When Ge substituting for O in α-Ga2O3 (space group R-3c) (1 in 24) is calculated with DFT (r2SCAN) (remark: doubtful: a label or description may not fit the structure that was computed), the average nearest-neighbor distance at the 4-coordinate dopant site is 2.205 Å.

We ran hybrid DFT (HSE06) on iridium substituting for germanium (Ir_{Ge}) (site 1 of 2) in GeS2 (space group #43) (dopant: Ir, 8.33%) and found that its average nearest-neighbor distance at the 4-coordinate dopant site is 2.278 Å and its atomic volume change ΔΩ/Ω0 is 1.806 %.

When sulfur substituting for oxygen (S_{O}) (next to 4 Y) in TaY6O12 (space group #148) (dopant: S, 8.33%) is calculated with DFT (r2SCAN) (remark: doubtful: a label or description may not fit the structure that was computed), the average nearest-neighbor distance at the 4-coordinate dopant site is 2.578 Å.

We ran DFT (r2SCAN) on nitrogen substituting for sulfur (N_{S}) (4-fold site) in V3Ag2S6Te (space group #189) (dopant: N, 5.56%) (remark: doubtful: the result may have an error that comes from the set-up or the analysis) and found that its average nearest-neighbor distance at the 4-coordinate dopant site is 2.049 Å.

We ran DFT (r2SCAN) on bromine substituting for carbon (Br_{C}) (site 1 of 7) in 21R-SiC (dopant: Br, 14.3%) and found that its average nearest-neighbor distance at the 4-coordinate dopant site is 2.872 Å and its atomic volume change ΔΩ/Ω0 is 19.08 %.

We ran DFT (r2SCAN) on nickel substituting for zinc (Ni_{Zn}) in chalcopyrite ZnGeAs2 (space group #122) (dopant: Ni, 25%) (remark: doubtful: the cells may be in different spin or electronic states, so their differences needn't come from the stated change) and found that its average nearest-neighbor distance at the 4-coordinate dopant site is 2.282 Å.

We ran DFT (r2SCAN) on chlorine substituting for sulfur (Cl_{S}) in ZnBe3S2Se2 (space group #35) (1 out of 8) (remark: doubtful: the k-mesh, or the interpolation on it, may be too coarse) and found that its average nearest-neighbor distance at the 4-coordinate dopant site is 2.522 Å.

We ran DFT (r2SCAN) on selenium substituting for magnesium (Se_{Mg}) in antifluorite Mg2C (1 out of 32) (remark: doubtful: a label or description may not fit the structure that was computed) and found that its average nearest-neighbor distance at the 4-coordinate dopant site is 2.358 Å.

When Pd substituting for Si in Si2CN4 (space group Pc) (1 in 8) is calculated with DFT (r2SCAN) (remark: doubtful: a label or description may not fit the structure that was computed), the average nearest-neighbor distance at the 4-coordinate dopant site is 2.018 Å.

We ran DFT-PBEsol on oxygen substituting for nitrogen (O_{N}) (site 1 of 3) in Al5InN3P3 (space group #156) (1 out of 12) (remark: doubtful: the cells may differ in a second way, such as a distortion that only some of them made, so their differences needn't come from the stated change) and found that its average nearest-neighbor distance at the 4-coordinate dopant site is 2.043 Å.

When lutetium substituting for silver (Lu_{Ag}) in chalcopyrite GaAgTe2 (1 out of 8) is calculated with DFT (r2SCAN), the average nearest-neighbor distance at the 4-coordinate dopant site is 2.872 Å and the atomic volume change ΔΩ/Ω0 is 3.036 %.

We ran DFT (r2SCAN) on Br substituting for S in Ag4TeO4S (space group P213) (1 in 4) and found that its average nearest-neighbor distance at the 4-coordinate dopant site is 1.795 Å and its atomic volume change ΔΩ/Ω0 is 0.222 %.

When antimony substituting for manganese (Sb_{Mn}) in MnCsAs (space group #129) (1 out of 8) is calculated with DFT-PBEsol, the average nearest-neighbor distance at the 4-coordinate dopant site is 2.776 Å.

When vanadium substituting for platinum (4-fold site) in Pt2Si (space group #157) (1 out of 18) is calculated with DFT-PBEsol (remark: doubtful: a reported test of magnetic order or of stability may not show what is said of it), the average nearest-neighbor distance at the 4-coordinate dopant site is 2.475 Å and the atomic volume change ΔΩ/Ω0 is 0.132 %.

We ran DFT (r2SCAN) on Ga substituting for Cd (site 6 of 7) in MgCd7SSe7 (space group P3m1) (1 in 21) (remark: doubtful: the k-mesh, or the interpolation on it, may be too coarse) and found that its average nearest-neighbor distance at the 4-coordinate dopant site is 2.542 Å.

We ran DFT (r2SCAN) on germanium substituting for arsenic (Ge_{As}) (site 5 of 6) in Ga4In3PAs6 (space group #8) (dopant: Ge, 8.33%) (remark: doubtful: the k-mesh, or the interpolation on it, may be too coarse) and found that its average nearest-neighbor distance at the 4-coordinate dopant site is 2.545 Å.

We ran DFT (r2SCAN) on rhodium substituting for copper (Rh_{Cu}) in chalcopyrite InCuTe2 (1 out of 8) and found that its average nearest-neighbor distance at the 4-coordinate dopant site is 2.563 Å and its atomic volume change ΔΩ/Ω0 is 0.092 %.

When tellurium substituting for copper (Te_{Cu}) in Cu3AsS4 (space group #215) (1 out of 12) is calculated with DFT (r2SCAN), the average nearest-neighbor distance at the 4-coordinate dopant site is 2.696 Å and the atomic volume change ΔΩ/Ω0 is 4.645 %.

We ran DFT (r2SCAN) on indium substituting for copper (In_{Cu}) in ZnCu2SiSe4 (space group #31) (1 out of 8) (remark: doubtful: a label or description may not fit the structure that was computed) and found that its average nearest-neighbor distance at the 4-coordinate dopant site is 2.776 Å.

We ran DFT-PBEsol on silicon substituting for oxygen (Si_{O}) in ceria (CeO2) (1 out of 32) and found that its average nearest-neighbor distance at the 4-coordinate dopant site is 1.918 Å and its atomic volume change ΔΩ/Ω0 is 4.885 %.

We ran hybrid DFT (HSE06) on iridium substituting for silver (Ir_{Ag}) in AgBC4N4 (space group #215) (1 out of 4) and found that its average nearest-neighbor distance at the 4-coordinate dopant site is 1.946 Å.

We ran hybrid DFT (HSE06) on P substituting for O (site 1 of 2) in MgY2HfO6 (space group R3) (1 in 24) (remark: doubtful: the result may have an error that comes from the set-up or the analysis) and found that its average nearest-neighbor distance at the 4-coordinate dopant site is 2.505 Å.

When tin substituting for indium (Sn_{In}) (next to 3 As and 1 Sb) in Al8In2As5Sb5 (space group #1) (1 out of 4) is calculated with DFT (r2SCAN) (remark: doubtful: the k-mesh, or the interpolation on it, may be too coarse), the average nearest-neighbor distance at the 4-coordinate dopant site is 2.677 Å.

When ruthenium substituting for zinc (Ru_{Zn}) in wurtzite ZnS (1 out of 18) is calculated with DFT (r2SCAN) (remark: doubtful: a missing or small moment may come from starting with too little spin, or none), the average nearest-neighbor distance at the 4-coordinate dopant site is 2.348 Å.

We ran DFT (r2SCAN) on Pb substituting for In (4-fold site) in InBr2 (space group Pnna) (1 in 16) and found that its average nearest-neighbor distance at the 4-coordinate dopant site is 2.923 Å and its atomic volume change ΔΩ/Ω0 is -0.433 %.

When gadolinium substituting for titanium (Gd_{Ti}) in TiBa2O4 (space group #14) (1 out of 4) is calculated with DFT-PBEsol, the average nearest-neighbor distance at the 4-coordinate dopant site is 2.187 Å and the atomic volume change ΔΩ/Ω0 is 0.949 %.

When selenium substituting for copper (Se_{Cu}) in stannite HgCu2GeS4 (1 out of 8) is calculated with DFT-PBEsol (remark: doubtful: a label or description may not fit the structure that was computed), the average nearest-neighbor distance at the 4-coordinate dopant site is 2.626 Å.

When nitrogen substituting for phosphorus (N_{P}) in langasite-type Mn3Pb3P2TeO14 (1 out of 4) is calculated with hybrid DFT (HSE06) (remark: not the ground state), the average nearest-neighbor distance at the 4-coordinate dopant site is 1.374 Å and the atomic volume change ΔΩ/Ω0 is -1.736 %.

When phosphorus substituting for boron (P_{B}) in CuBC4N4 (space group #215) (1 out of 4) is calculated with DFT-PBEsol, the average nearest-neighbor distance at the 4-coordinate dopant site is 1.860 Å and the atomic volume change ΔΩ/Ω0 is 1.258 %.

When tin substituting for silicon (Sn_{Si}) in Ag2GeSiTe4 (space group #42) (dopant: Sn, 25%) is calculated with DFT-PBEsol, the average nearest-neighbor distance at the 4-coordinate dopant site is 2.951 Å and the atomic volume change ΔΩ/Ω0 is -1.434 %.

When rhenium substituting for magnesium (Re_{Mg}) (4-fold site) in Mg3BN3 (space group #123) (1 out of 24) is calculated with DFT (r2SCAN) (remark: doubtful), the average nearest-neighbor distance at the 4-coordinate dopant site is 2.109 Å.

We ran r2SCAN+D3(BJ) on arsenic substituting for nitrogen (As_{N}) in AgH4WNS4 (space group #82) (1 out of 4) and found that its average nearest-neighbor distance at the 4-coordinate dopant site is 1.488 Å and its atomic volume change ΔΩ/Ω0 is 2.205 %.